## the reaction Mo((CH3)3CN)2Cl2* → Mo(CH3C(CH2)(CH3)N)((CH3)3CN)Cl2* + H* on Mo(110) precovered with 14.3 Al per nm², 1.75 nm² cell
harmonic transition-state theory on optB88-vdW//rev-vdW-DF2 results
remark: the same calculation in rev-vdW-DF2 missed its lab check on clean surfaces' barriers; may be too fast, as any rise to the separated fragments isn't counted
log10 of the reaction probability per incident gas molecule at 300 °C: 0.0

## N2H4(ads) → NH2NH(ads) + H(ads) on Ru(10-15) at a NH precoverage of 8.9 nm⁻², 1.35 nm² cell
harmonic transition-state theory on optB88-vdW//rev-vdW-DF2 results
remark: the same calculation in rev-vdW-DF2 missed its lab check on clean surfaces' barriers; any barrier to entering the layer is left out
log10 γ (reaction probability per gas-phase collision with the surface, no blocking by the layer, 300 °C): -1.5

## reaction Al(CH3)3* → Al(CH3)2* + CH3* on Al/Sc-terminated Al3Sc(111) precovered with 2.5 (MeCp) per nm², 2.03 nm² cell
harmonic transition-state theory on r2SCAN+rVV10//rev-vdW-DF2 results
remark: the same calculation in rev-vdW-DF2 missed its lab check on clean surfaces' barriers; the surface itself rearranges; the layer rearranges into a higher form than its reference, and a lower one may exist; may include a further rebuilding of the surface; any barrier to entering the layer is left out
log10 γ (reaction probability per gas-phase collision with the surface, no blocking by the layer, 300 °C): -4.4

## the reaction Si2Cl6* → SiCl2SiCl3* + Cl* on Ni/Si-terminated NiSi(111) precovered with 1.9 dmap per nm², 1.54 nm² cell, dmap: 1-dimethylamino-2-propoxide
harmonic transition-state theory on RPBE//rev-vdW-DF2 results
remark: the layer has a lower arrangement that the search missed; the saddle is mainly another motion than the bond's breaking; may be too fast, as any rise to the separated fragments isn't counted
log10 γ (reaction probability per gas-phase collision with the surface, no blocking by the layer, 300 °C): -21.0

## the reaction CH3OH* → CH3O* + H* on Ir(211) precovered with 1.6 (Cp) per nm², 1.82 nm² cell
harmonic transition-state theory on r2SCAN+rVV10//rev-vdW-DF2 results
remark: the same calculation in rev-vdW-DF2 missed its lab check on clean surfaces' barriers; any barrier to entering the layer is left out
log10 γ (reaction probability per gas-phase collision with the surface, no blocking by the layer, 300 °C): 0.0

## Rh(hfac)(CO)2* → Rh(hfac)(CO)* + CO* on Rh(111) + 23.5 B/nm², 1.57 nm² cell, hfac: hexafluoroacetylacetonate
harmonic transition-state theory on RPBE//rev-vdW-DF2 results
remark: the layer has a lower arrangement that the search missed; the barrier may be too high, as the path starts above the reactants' lowest state; the surface itself rearranges; the search may have missed a lower arrangement of the layer; may be too fast, as any rise to the separated fragments isn't counted
log10 of the reaction probability per incident gas molecule at 300 °C: -4.8

## reaction Co(acac)2* → Co(CH3C(O)CHC(CH2)O)(acac)* + H* on Co/Si-terminated CoSi(100) precovered with 5.1 CH3 per nm², 1.56 nm² cell, acac: acetylacetonate
harmonic transition-state theory on RPBE//rev-vdW-DF2 results
remark: any barrier to entering the layer is left out; may be too fast, as any rise to the separated fragments isn't counted
log10 γ (reaction probability per gas-phase collision with the surface, no blocking by the layer, 300 °C): -37.0

## reaction AlH3(N(CH3)3)* → AlH3* + N(CH3)3* on Al-terminated RuAl(100) precovered with 2.5 (EtCp) per nm², 1.61 nm² cell
harmonic transition-state theory on rev-vdW-DF2 results
remark: this method missed its lab check on clean surfaces' barriers; the barrier may be too high, as the path starts above the reactants' lowest state; the layer rearranges into a higher form than its reference, and a lower one may exist; the search may have missed a lower arrangement of the layer; any barrier to entering the layer is left out; only an estimate, as no saddle converged; may be too fast, as any rise to the separated fragments isn't counted
log10 γ (reaction probability per gas-phase collision with the surface, no blocking by the layer, 300 °C): 0.0

## the reaction Ni(PF3)4* → Ni(PF3)3* + PF3* on Al/Ni-terminated NiAl(110)
harmonic transition-state theory on r2SCAN+rVV10//rev-vdW-DF2 results
remark: the same calculation in rev-vdW-DF2 missed its lab check on barriers
log10 of the reaction probability per incident gas molecule at 300 °C: -12.4

## surface reaction Ta(CH3)3Cl2(a) → Ta(CH3)2Cl2(a) + CH3(a) on Si-terminated TaSi2(10-12) with Cl preadsorbed at 7.9 atoms nm⁻², 1.53 nm² cell
harmonic transition-state theory on optB88-vdW//rev-vdW-DF2 results
remark: the same calculation in rev-vdW-DF2 missed its lab check on clean surfaces' barriers; the surface itself rearranges; counts from the reactant's rearranged layer; the top may be too high, as its layer is in a higher form than the reactant's; may include a further rebuilding of the surface; DFT didn't follow the whole path; may be too fast, as any rise to the separated fragments isn't counted
log10 γ (reaction probability per gas-phase collision with the surface, no blocking by the layer, 300 °C): -9.4

## the reaction Al(C2H5)2Cl* → Al(C2H5)2* + Cl* on Al/Ir-terminated IrAl(110)
harmonic transition-state theory on RPBE//rev-vdW-DF2 results
log10 of the reaction probability per incident gas molecule at 300 °C: -2.7

## reaction Ti(CH3)2Cp2* → Ti(CH3)Cp2* + CH3* on Si-terminated C54-TiSi2(111) precovered with 17.6 Ti per nm², 1.82 nm² cell
harmonic transition-state theory on rev-vdW-DF2 results
remark: this method missed its lab check on clean surfaces' barriers; the program warned about an electronic state; a lower path, on which other bonds change too, may exist; only an estimate, as no saddle converged; may be too fast, as any rise to the separated fragments isn't counted
log10 of the reaction probability per incident gas molecule at 300 °C: 0.0

## the reaction SiH3N(CH3)2* → SiH2N(CH3)2* + H* on Si-terminated IrSi(011) (axes b < a < c) precovered with 2.5 CH2CHCH2 per nm², 1.57 nm² cell
harmonic transition-state theory on rev-vdW-DF2 results
remark: this method missed its lab check on clean surfaces' barriers; the layer rearranges into a higher form than its reference, and a lower one may exist; any barrier to entering the layer is left out; may be too fast, as any rise to the separated fragments isn't counted
log10 γ (reaction probability per gas-phase collision with the surface, no blocking by the layer, 300 °C): -4.3

## surface reaction Al(CH3)2Cl(a) → Al(CH3)Cl(a) + CH3(a) on Al-terminated Al3Ti(110) with F preadsorbed at 15.0 atoms nm⁻², 1.4 nm² cell
harmonic transition-state theory on rev-vdW-DF2 results
remark: this method missed its lab check on clean surfaces' barriers; the layer has a lower arrangement that the search missed; the barrier may be too high, as the path starts above the reactants' lowest state; the surface itself rearranges; the layer rearranges into a higher form than its reference, and a lower one may exist; may include a further rebuilding of the surface; may be too fast, as any rise to the separated fragments isn't counted
log10 γ (reaction probability per gas-phase collision with the surface, no blocking by the layer, 300 °C): -9.5

## the reaction Cu(hfac)(vtms)* → Cu(hfac)* + vtms* on Al-terminated θ-CuAl2(001) precovered with 5.5 C2H5 per nm², 1.83 nm² cell, hfac: hexafluoroacetylacetonate, vtms: vinyltrimethylsilane, SiC5H12
harmonic transition-state theory on rev-vdW-DF2 results
remark: this method missed its lab check on clean surfaces' barriers; the surface itself rearranges; no saddle was found on the path; may be too fast, as any rise to the separated fragments isn't counted
log10 γ (reaction probability per gas-phase collision with the surface, no blocking by the layer, 300 °C): -7.6

## the reaction RhCl3* → RhCl2* + Cl* on Si-terminated MnP-type RhSi(011) (axes b < a < c) precovered with 20.2 Rh per nm², 1.58 nm² cell
harmonic transition-state theory on rev-vdW-DF2 results
remark: this method missed its lab check on clean surfaces' barriers; the saddle is mainly another motion than the bond's breaking; may be too fast, as any rise to the separated fragments isn't counted
log10 of the reaction probability per incident gas molecule at 300 °C: 0.0

## the reaction Co(Me-amd)2* → Co(CH3NC(CH2)NCH3)(Me-amd)* + H* on Si-terminated CoSi2(111) precovered with 6.1 I per nm², 1.49 nm² cell, Me-amd: N,N'-dimethylacetamidinate
harmonic transition-state theory on r2SCAN+rVV10//rev-vdW-DF2 results
remark: the same calculation in rev-vdW-DF2 missed its lab check on clean surfaces' barriers; the surface itself rearranges; the search may have missed a lower arrangement of the layer; may be too fast, as any rise to the separated fragments isn't counted; may be bound too weakly, as this method favours another spin
log10 γ (reaction probability per gas-phase collision with the surface, no blocking by the layer, 300 °C): -14.8